Sr₂₄AgSi₇O₈ (Pm)
functional: r2SCAN+rVV10
bulk modulus: 51 GPa

Ba15BiCu8W8O48 (P1)
functional: r2SCAN+U
bulk modulus: 120 GPa

Hf₂Bi (I4/mmm)
functional: DFT (r2SCAN)
bulk modulus: 111 GPa

BaBi₂Ru₈O₂₄ (R3̄)
functional: r2SCAN+rVV10
bulk modulus: 87 GPa

Mg₁₀Mn₃O₁₆ (Pmmm)
functional: r2SCAN+U
bulk modulus: 144 GPa

Ca₈Mg₇Ge₉O₃₂ (P1)
functional: DFT (r2SCAN)
bulk modulus: 100 GPa

Cs₄Cd₆S₉ (P1)
functional: DFT (r2SCAN)
bulk modulus: 22 GPa

Zn20Ge2Si18AsN39 (P1)
functional: DFT (r2SCAN)
bulk modulus: 203 GPa